formula, case, method, remark, "core-level C 1s binding-energy shift (relative to C bonded to 2 H, C and Zn in gaseous ZnEt2, after adding the adsorbate-free surface's work function) [eV]", "initial-state part of the C 1s shift (relative to C bonded to 2 H, C and Zn in gaseous ZnEt2, after adding the adsorbate-free surface's work function) [eV]", "final-state (screening) part of the C 1s shift (relative to C bonded to 2 H, C and Zn in gaseous ZnEt2, after adding the adsorbate-free surface's work function) [eV]"
bare Ir(111), "C atom (in C2H5; bonded to 2 H and C, and to Ir of the surface) of reacted ZnEt2 (split into C2H5Zn (on Ir) and C2H5 (on Ir)), coverage 0.98 per nm²", r²SCAN ΔSCF on r²SCAN+rVV10 geometries, not checked against measurements; other products may be lower, -1.05, 1.70, -2.75